DFT results

scandium nickel phosphide (ScNiP) [No. 62], (010) face, 5.6 Å film by PBEsol+DMFT => long-time d-shell moment in the paramagnet (maximum over sites) 0.070 μB, maximum short-time (τ = 0) d-shell moment 1.008 μB, m*/m_band 1.159
V2Sn [I4/mmm], (110) surface, 4.6 Å film by PBEsol+DMFT => long-time d-shell moment in the paramagnet (maximum over sites) 0.890 μB, maximum short-time (τ = 0) d-shell moment 2.103 μB, m*/m_band 2.049
iridium nickel boride (Ir3NiB3) [No. 148] by PBEsol+DMFT => long-time d-shell moment in the paramagnet (maximum over sites) 0.062 μB, maximum short-time (τ = 0) d-shell moment 1.047 μB
intermetallic WIr3Co2 [No. 12] by PBEsol+DMFT => long-time d-shell moment in the paramagnet (maximum over sites) 0.515 μB, maximum short-time (τ = 0) d-shell moment 1.565 μB, m*/m_band 1.510
intermetallic CrCuAl2 [No. 123], neutral antisite Al on the Cr sublattice (Al_Cr), 32-atom cell by PBEsol+DMFT => long-time d-shell moment in the paramagnet (maximum over sites) 1.912 μB, maximum short-time (τ = 0) d-shell moment 2.638 μB
Ta2W4Mo [R-3m] by PBEsol+DMFT => long-time d-shell moment in the paramagnet (maximum over sites) 0.000 μB, maximum short-time (τ = 0) d-shell moment 1.706 μB
hafnium vanadium carbide (Hf2V2C3) [No. 12], (001) face, 5.0 Å film by PBEsol+DMFT => long-time d-shell moment in the paramagnet (maximum over sites) 0.351 μB, maximum short-time (τ = 0) d-shell moment 1.817 μB, m*/m_band 1.199
Ca2ScMoO6 [C2/m], N substituting for O (4-fold site), 8.33% N by PBEsol+DMFT => long-time d-shell moment in the paramagnet (maximum over sites) 0.773 μB, maximum short-time (τ = 0) d-shell moment 1.632 μB